DFT-PBEsol run on orthorhombic HgBe₂SeTe₂ (space group Imm2, no. 44) finished: conduction-band effective mass = 0.23 m_e
PBE+U run on tetragonal AlNbO₄ (aluminum niobate) (space group I4̄m2, no. 119) (remark: doubtful) finished: conduction-band effective mass = 0.54 m_e
mBJ run on orthorhombic HfSnO₄ (space group Pnc2, no. 30) finished: conduction-band effective mass = 0.54 m_e
DFT-PBE run on rhombohedral Li₂ZrWO₆ (space group R3, no. 146), under biaxial strain of -4.5% in the (0001) plane, other dimensions fixed (remark: doubtful) finished: conduction-band effective mass = 1.56 m_e